Calculated properties

crystal & symmetry & functional & result \\
\hline
LaIrSb & Pnma & r2SCAN & n(La 5d) per atom summed over filled states 2.2; centroid of the occupied La 5d PDOS (E$_{F}$ = 0) -2.60 eV; n(La 4f) per atom summed over filled states 0.2; centroid of the occupied La 4f PDOS (E$_{F}$ = 0) -1.79 eV; n(Ir 5d) per atom summed over filled states 8.1; centroid of the occupied Ir 5d PDOS (E$_{F}$ = 0) -2.39 eV \\
intermetallic HfPtAl & P$\bar{6}$2m & r2SCAN & volume-normalised absorption cross-section of a small spherical particle in water over 400–700 nm 14 μm²/μm³; volume-normalised absorption cross-section of a small spherical particle in water over 700–1350 nm 5.2 μm²/μm³ \\